Simulation summary

- PtCu₅ (space group Cmmm, No. 65), uniaxially strained by +1% along [001]: MEAM (force field) E_strained − E_unstrained 0.275 meV per atom, stress along the uniaxial loading direction (positive for tension) 0.727 GPa
- Y3ScIn2N6 (space group Pmmm): r²SCAN average volume per atom 13.6 Å3/atom